First-principles data

r2SCAN run on O2PbZn (space group P4mm, #99) (remark: doubtful) finished: hole conductivity effective mass (directional harmonic mean) = 0.825 m₀
PBE run on GaI3O9 (space group P63, #173), (0001)-plane biaxial strain: +3.6% (remark: doubtful) finished: hole conductivity effective mass (directional harmonic mean) = 6.438 m₀
r2SCAN run on CdSiO3 (space group Pmn21), on the lattice of ZnSiO3 (remark: doubtful) finished: hole conductivity effective mass (directional harmonic mean) = 2.424 m₀
PBEsol run on K4P2Zn (space group C2221, #20), +4.5% biaxial (001) strain at constant perpendicular cell length (remark: doubtful) finished: hole conductivity effective mass (directional harmonic mean) = 1.376 m₀
GLLB-SC run on zinc-blende CHf, [001] axis strained uniaxially by +1.5% finished: hole conductivity effective mass (directional harmonic mean) = 0.773 m₀
PBE run on SnSi3S8 (space group C2), +1.8% shear strain between [010] and [001] (remark: doubtful) finished: hole conductivity effective mass (directional harmonic mean) = 1.608 m₀
PBEsol run on O2Ti (space group P3221, #154) (remark: doubtful) finished: hole conductivity effective mass (directional harmonic mean) = 1.682 m₀; vs experiment: O2Ti (anatase, I41/amd): hole mass = 0.8 m_e (298 K)
PBE run on CdPb3Te4 (space group R-3m, #166) (remark: doubtful: the gap is so narrow that the bands may be inverted) finished: hole conductivity effective mass (directional harmonic mean) = 0.225 m₀
SCAN run on CrI2 (space group P21, #4), (010)-plane biaxial strain: +1.5% (remark: doubtful) finished: hole conductivity effective mass (directional harmonic mean) = 2.139 m₀
PBEsol run on 6H-CSi, [0001] axis strained uniaxially by +3% finished: hole conductivity effective mass (directional harmonic mean) = 0.688 m₀; vs experiment: unstrained CSi (6H, P63mc): hole mass = 1 m_e
PBEsol run on HfO12Pb4Sn2Zr (space group Amm2, #38), (100)-plane biaxial strain: +1% finished: hole conductivity effective mass (directional harmonic mean) = 0.630 m₀, E_strained − E_unstrained = 2.270 meV atom⁻¹, average in-plane stress (σxx + σyy)/2 (tensile > 0) = 2.579 GPa
LDA run on ScGe2SbTe5 (space group P3m1) finished: hole conductivity effective mass (directional harmonic mean) = 0.160 m₀
AM05 run on GeO8SiSn2 (space group Pmmm, #47), (001)-plane biaxial strain: +1% finished: hole conductivity effective mass (directional harmonic mean) = 1.756 m₀, E_strained − E_unstrained = 3.716 meV atom⁻¹, average in-plane stress (σxx + σyy)/2 (tensile > 0) = 5.371 GPa
rev-vdW-DF2 run on MoSeTe (space group P-6m2, #187) (remark: doubtful) finished: hole conductivity effective mass (directional harmonic mean) = 0.919 m₀
PBEsol run on Al3B2N6Sc (space group Cm, #8) (remark: doubtful) finished: hole conductivity effective mass (directional harmonic mean) = 1.068 m₀
LAK run on laffittite (AgAsHgS3), (001)-plane biaxial strain: -1.5% finished: hole conductivity effective mass (directional harmonic mean) = 1.038 m₀
LDA run on CSnO4 (space group P21) (remark: doubtful) finished: hole conductivity effective mass (directional harmonic mean) = 4.118 m₀
PBE+D3(BJ) run on Hf3S4Se2 (space group Cm, #8), (010)-plane biaxial strain: -1% finished: hole conductivity effective mass (directional harmonic mean) = 0.616 m₀, E_strained − E_unstrained = 1.498 meV atom⁻¹, average in-plane stress (σxx + σyy)/2 (tensile > 0) = -0.990 GPa
PBEsol run on AsGaInP (space group Cm, #8), (010)-plane biaxial strain: -2% (remark: doubtful: the gap is so narrow that the bands may be inverted) finished: hole conductivity effective mass (directional harmonic mean) = 0.089 m₀
PBEsol run on AlO6Sr2Ta (space group P4/mmm, #123), (110)-plane biaxial strain: +0.75% (remark: doubtful) finished: hole conductivity effective mass (directional harmonic mean) = 1.234 m₀
PBE run on Al4As3P (space group P3m1, #156) finished: hole conductivity effective mass (directional harmonic mean) = 0.304 m₀, G_VRH = 40.21 GPa, E_Hill = 101.4 GPa, elastic stiffness constant C11 = 130.1 GPa, elastic stiffness constant C12 = 47.69 GPa
GLLB-SC run on Bi3GeSbTe7 (space group P3m1, #156) finished: hole conductivity effective mass (directional harmonic mean) = 0.176 m₀
PBE run on AlAs2Ga (space group P3m1, #156) finished: hole conductivity effective mass (directional harmonic mean) = 0.141 m₀
PBE run on InN4ScY2 (space group R3m, #160), (0001)-plane biaxial strain: -3.6% finished: hole conductivity effective mass (directional harmonic mean) = 0.431 m₀, E_strained − E_unstrained = 44.91 meV atom⁻¹, average in-plane stress (σxx + σyy)/2 (tensile > 0) = -15.52 GPa